O<sub>10</sub>SnTi<sub>4</sub> (P-1, triclinic), gap: HSE06, wavelength: 589, thickness: 500 / r²SCAN+rVV10 / calculated Kane energy E<sub>P</sub> of the lowest direct interband transition 0.00 eV
K<sub>2</sub>O<sub>7</sub>Se<sub>2</sub> (C2/c, monoclinic), gap: G0W0, wavelength: 589, thickness: 500 / r²SCAN+rVV10 / calculated Kane energy E<sub>P</sub> of the lowest direct interband transition 0.01 eV